Simulation summary

Tb3NS3 in Pnma, (100) surface by r2SCAN+D4 (remark: 4f levels left out) → IP 5.30 eV
SrMg9Ga3 in C2/m by r2SCAN meta-GGA → volume 22.1 Å3/atom
(210)-oriented PtMgSi surface in Pnma by r2SCAN meta-GGA → surface energy per unit area 1.20 J m⁻²
PdSi64 in P-43m, manganese interstitial by r2SCAN, against HSE06's band edges → defect donor level below the conduction band edge 0.36 eV, depth of the defect's deepest level from the nearer band edge 0.36 eV
MoBiO4 in Cmcm by r2SCAN+rVV10 → bulk modulus K 139 GPa
(10-2)-oriented SbAs3Te6 surface in P2_1/m by r2SCAN+rVV10 → surface energy per unit area 0.19 J m⁻²
ZnRh3Sc2 in P-3m1 by r2SCAN meta-GGA → density 8.40 g/cm^3, signed distance to the hull of all other phases (positive above) -16 meV per atom, cohesive energy 5.24 eV per atom, DOS(E_F) 0.23 per eV per atom
Ga4Pd6Sr in P-6m2 by r2SCAN meta-GGA → G 47 GPa, elastic modulus 125 GPa
Ba3Ca2Si2N6 in C2/c by HSE06 hybrid DFT → calculated E_g (direct) 2.81 eV, density 4.72 g/cm^3, signed distance to the hull of all other phases (positive above) -30 meV per atom
(511)-oriented Ir2Hf surface in Cmmm by r2SCAN meta-GGA → surface energy per unit area 2.80 J m⁻²
(101)-oriented NiYGe surface in Pnma by r2SCAN meta-GGA → adsorption energy of the undissociated H2 molecule with the r²SCAN meta-GGA -0.18 eV
Ga6Nd in P4/nbm by r2SCAN+rVV10 → elongation of the equilibrium morphology 1.25, equilibrium morphology flatness 1, surface area fraction of the dominant form on the equilibrium crystal shape 48 %, average surface energy of the equilibrium crystal shape 1.02 J m⁻², formation energy of a 5 nm nanoparticle -0.242 eV per atom, Wulff shape sphericity Ψ 0.95